| crystal | symmetry | system | functional | result |
|---|---|---|---|---|
| Ag1 Mg1 Sr2 | P4/mmm, tetragonal | - | HSE06 | near-Fermi-level density of states (DOS, window half-width ≈ 0.4 eV) 0.724 states/eV per atom |
| RhZn2Al6 | P-62m | (10-10) surface, 12.3 Å film | HSE03 | near-Fermi-level density of states (DOS, window half-width ≈ 0.2 eV) 0.298 states/eV per atom |
| Fe3CoNi6 | P21/m | - | HSE06 | near-Fermi-level density of states (DOS, window half-width ≈ 0.4 eV) 0.265 states/eV per atom; near-E$_F$ spin polarization -21.60 %; largest single-site spin moment (m$_{max}$) 3.386 Bohr magnetons |
| Al1 In4 P4 Sb1 | I$\bar{4}$m2, tetragonal | point defect As$_{\mathrm{P}}$ (next to 4 In), 1 in 12 | PET-OMat-S (machine-learned potential) | ΔE$_{sub}$ 0.01 eV |